Simulation summary

Task: estimate the HSE06 ΔSCF result for the mean line of the regular Si atoms inside the amorphous SiO2 on the channel's lower face in a stack of Si(001)/SiO2/HfO2 structure with aluminum incorporated in the gate dielectric (remark: one small model of the interface; the frozen core made Si's shifts 12% too large in test molecules; includes this model's interface dipole).
Answer: Si 2p binding energy shift relative to the average inside the Si layer 4.02 eV

Task: estimate the HSE06 result for the (C_N + C_Si) complex in β-N4Si3 (charge 0, spin 1/2, on the N site with 3 Si at a mean 1.73 Å, about Cs symmetry, nucleus: C with 3 N at 1.53 to 1.54 Å and 1 C at 1.55 Å, part of the defect, 1.55 Å from the atom with the most spin).
Answer: smallest-magnitude principal component of the carbon-13 HFC tensor -31.3 MHz, principal ¹³C hyperfine coupling constant of intermediate magnitude -32.6 MHz, principal ¹³C hyperfine coupling constant of largest magnitude -33.2 MHz and core spin-polarisation contribution to the ¹³C Fermi contact term 3.52 MHz

Q: What does rev-vdW-DF2 give for the Cl-transfer step from adsorbed WO2Cl to the W(110) surface, WO2Cl* → WO2* + Cl* (remark: this method puts whole depositions too far uphill)?
A: The surface reaction energy ΔE, each adsorbate in its own cell is -0.53 eV.

Q: What does transition-state theory on r2SCAN+rVV10 give for the reaction O-H* + Si3H8 → O-SiH(SiH3)2* + H2 on amorphous SiO2 surface bearing 4.1 OH groups per nm² (1.45 nm² surface unit cell, gas-phase pressure of 10 Pa) (remark: this method missed its lab check on sticking probabilities; one patch of a glass that a learned potential made; the slab has a lower form)?
A: The Arrhenius activation energy at 250 °C, relative to the adsorbed state is 1.46 eV, the lg(A/s⁻¹) for the forward reaction of the adsorbed reactant, T = 250 °C is 11.8, the decadic logarithm of the rate coefficient in s⁻¹ for reaction out of the adsorbed state at 250 °C is -2.3, the decadic logarithm of the reverse reaction rate constant, k in s⁻¹, at 250 °C is -9.5 and the log10 of the reaction probability per impingement at T = 250 °C is -14.3.